Simulation summary

LMBJ predicts that PdRbCsSi2 in P3m1 has a computed lowest direct band-gap energy E_dir of 0.820 eV. Experimentally, NiF2 (P42/mnm) has a band gap of 9.0 eV. mTASK predicts that rutile-type nickelous fluoride has a computed lowest direct band-gap energy E_dir of 3.458 eV.